r²SCAN+rVV10 run on Zr3SeS5 (#62) finished: formation energy from the elements = -1.7 eV/atom
r²SCAN+rVV10 run on Ta5BiO (#123) finished: formation energy from the elements = -0.2 eV/atom
r²SCAN run on KCuTe4 (#19) finished: formation energy from the elements = -0.4 eV/atom
r²SCAN+rVV10 run on Cs2SrCdBiAs (#129) finished: formation energy from the elements = -0.7 eV/atom
r²SCAN+U run on Cu13Mg3Co4Pt3Rh3O26 (#146) finished: formation energy from the elements = -1.1 eV/atom
r²SCAN run on zincblende CoSe finished: formation energy from the elements = -0.3 eV/atom; vs experiment: CoSe (P63/mmc): formation enthalpy = -14.6 kcal/mol, or -0.317 eV/atom (298 K)
r²SCAN+rVV10 run on CrVO2(OH)2 (#12) finished: formation energy from the elements = -2.0 eV/atom
r²SCAN run on Be7SiN6 (#115) finished: formation energy from the elements = -1.2 eV/atom
r²SCAN run on BeW6O12 (#1) finished: formation energy from the elements = -2.1 eV/atom
r²SCAN+U run on NbWO5 (#15) finished: formation energy from the elements = -2.5 eV/atom
r²SCAN+rVV10 run on TeSe2 (#2) finished: formation energy from the elements = 0.0 eV/atom
GGA-PBEsol run on ThBeB3 (#127) finished: formation energy from the elements = -0.5 eV/atom
r²SCAN+rVV10 run on VIrGe (#216) finished: formation energy from the elements = -0.5 eV/atom
r²SCAN run on L12 PdCu3 (#221) finished: formation energy from the elements = -0.1 eV/atom
HSE06+D3 run on RbLiHgTe2 (#62) finished: formation energy from the elements = -0.9 eV/atom
r²SCAN run on FeCoNi2 (P42/mmc) finished: formation energy from the elements = -0.1 eV/atom